RPBE//rev-vdW-DF2 run on CH3OH* → CH3O* + H* on Ru(0001) with 1.3 2,3-dimethylbutadiene molecules per nm² preadsorbed, 1.59 nm² cell, dmbd: 2,3-dimethylbutadiene (remark: not checked against measurements) finished: reaction energy for separately adsorbed reactants and products = -0.52 eV
harmonic transition-state theory on RPBE//rev-vdW-DF2 run on cyclo[C(CH2CH3)(SiCl2)CHCHCHCH]* → (EtCp)* + SiCl2* on the Ni/Si-terminated NiSi(010) surface (axes b < a < c) (remark: may include a sideways shift of the top layer, which this method favours) finished: log10 of the forward rate constant in s⁻¹ at 200 °C = 2.1, log10 of the forward rate constant in s⁻¹ at 300 °C = 4.0, log10 of the forward rate constant in s⁻¹ at 400 °C = 5.4, log10 k_b (s⁻¹ per site, unit coverages) at 300 °C = 0.8